Computed values

At the LDA level, ordered W$_{0.5}$Mo$_{0.5}$SSe (space group P-6m2, #187) (uniaxial strain ∥ [1-100]: -1%) shows a m$_h$* (harmonic average over directions) of 0.732 mₑ, a strain energy of 1.248 meV/atom and an axial stress under uniaxial loading (tensile positive) of -2.253 GPa. According to PBEsol, CoNiSi4 (space group P4/mmm) (-1.5% biaxial strain in the (001) plane) has an out-of-plane strain normal to (001) of 1.856 %.